[vdW-DF-cx] rhombohedral La2K2Se3 [R-3m, No. 166]: formation energy = -1.6 eV/atom
[r2SCAN+rVV10] monoclinic InLa4KTe4 [P2/m, No. 10]: formation energy = -1.5 eV/atom
[HSEsol] tetragonal CdCuLiSiSe4 [I-4, No. 82]: average volume per atom = 22 A^3/atom
[r2SCAN+rVV10] orthorhombic LaRbGeO4 [Pnma, No. 62]: formation energy = -2.6 eV/atom
[r2SCAN meta-GGA] KSr2Nb3Os8Sn5 [P4/mmm]: formation energy = -0.1 eV/atom
[r2SCAN meta-GGA] Na10LiAl11O22 [Cm], (110) surface (remark: may be polar): surface energy = 1.5 J m⁻²
[the study of a defect (r2SCAN, against HSE06's band edges)] monoclinic Ga2CaO4, H interstitial (H_i): defect formation enthalpy at mid-gap E_F under the growth conditions most favourable to the defect = 0.20 eV
[r2SCAN+rVV10] monoclinic AlInTe2 [C2/c, No. 15]: calculated smallest direct band-gap energy E_g,dir = 0.51 eV
[r2SCAN+rVV10] cubic RbSbO3 [Pn-3, No. 201], without spin polarization: formation energy = -1.8 eV/atom
[DFT (PBEsol)] hexagonal Pb3Zr6C4 [P-6m2, No. 187]: formation energy = -0.7 eV/atom
[r2SCAN+rVV10] trigonal BiBa2CsI2 [P-3m1, No. 164]: shear modulus = 10 GPa, Young's modulus = 25 GPa
[r2SCAN+rVV10] NaLi3TiTeSe3 [Pnma]: formation energy = -1.3 eV/atom
[r2SCAN+rVV10] orthorhombic InMoNbB2 [Immm, No. 71]: average volume per atom = 14 A^3/atom
[r2SCAN meta-GGA] Ba2ZnGa [P21/m]: formation energy = -0.3 eV/atom
[r2SCAN meta-GGA] triclinic Cs2K2Ge3Ta2SiO15 [P1, No. 1]: average volume per atom = 17 A^3/atom
[r2SCAN meta-GGA] orthorhombic Ni4Mg3P4 [Immm, No. 71]: shear modulus = 69 GPa, Young's modulus = 178 GPa
[r2SCAN+rVV10] monoclinic SnCd30Se21S11(11-1) slab [Cm, No. 8]: surface energy = 0.5 J m⁻²
[r2SCAN meta-GGA] tetragonal GaTlNaKF6 [P4_2/mmc, No. 131]: formation energy = -2.9 eV/atom
[r2SCAN meta-GGA] TlInF4 [C2/c]: shear modulus = 17 GPa, Young's modulus = 43 GPa
[r2SCAN+rVV10, against HSE06's band edges] triclinic C6H8O2N2S [P-1, No. 2], P replacing S (PS): energy separation between the deepest defect level and the nearest band edge = 1.63 eV, donor transition level below the conduction band minimum = 1.63 eV, acceptor ionization energy = 3.31 eV, classical capture barrier = 7.53 eV, peak position of the acceptor luminescence band = 3.01 eV
[r2SCAN meta-GGA] tetragonal Zr3PbO8 [I-42m, No. 121]: shear modulus = 47 GPa, Young's modulus = 129 GPa
[r2SCAN+rVV10] tetragonal Zn4GeTe5 [I-4, No. 82]: bulk modulus B_0 = 47 GPa
[r2SCAN meta-GGA] orthorhombic Nb8Ag5O24 [P222, No. 16] (remark: the magnetic order is undecided): largest local moment = 0.44 Bohr magnetons, μ_0M_s = 0.07 T, magnitude of the spin polarization at the Fermi level = 100 %, E(lowest non-FM order) − E(FM) = 3.1 meV per magnetic atom
[r2SCAN+rVV10] orthorhombic AgY2CsSe4 [Cmcm, No. 63]: average volume per atom = 28 A^3/atom